RPBE run on elemental tin (I4_1/amd, no. 141), β-Sn-type lattice, uniaxial tension in the [100] direction, transverse and shear stresses relaxed (remark: the same calculation in r2SCAN missed its lab check; so low a stress is rough, and there may be a later peak; the structure may change to another form before the highest stress; the functionals may not fail in the same way; the crystal gives way abruptly) finished: ideal tensile strength σ_ideal at the first Cauchy stress maximum = 0.10 GPa
RPBE run on Re (P63/mmc), in tension along [0001], other stresses relaxed (remark: the same calculation in r2SCAN missed its lab check; in r2SCAN the structure is unstable, or nearly so, even before it's strained; earlier instabilities weren't tested) finished: ideal tensile strength σ_ideal at the first Cauchy stress maximum = 52.8 GPa
r²SCAN run on copper (Fm-3m, no. 225), periodically ordered alloy containing 1 Ca_Cu per 16 Cu lattice sites, Cu15Ca (neutral, Im-3m), loaded in tension along [110] with the transverse and shear stresses relaxed (remark: not checked against measurements; earlier instabilities weren't tested) finished: ideal tensile strength σ_ideal at the first Cauchy stress maximum = 3.12 GPa, engineering tensile strain at peak stress = 6.1 %, relative change in ideal tensile strength (ITS) compared with the undoped material = -42.7 %
r²SCAN run on molybdenum (Im-3m, no. 229), periodically ordered alloy containing 1 Si_Mo per 16 Mo lattice sites, charge-neutral Mo15Si cell with Pm-3m symmetry, uniaxial tensile loading along [100], all other stress components relaxed to zero (remark: not checked against measurements; earlier instabilities weren't tested) finished: ideal tensile strength σ_ideal at the first Cauchy stress maximum = 26.3 GPa, engineering tensile strain at peak stress = 12.5 %, relative change in ideal tensile strength (ITS) compared with the undoped material = -16.8 %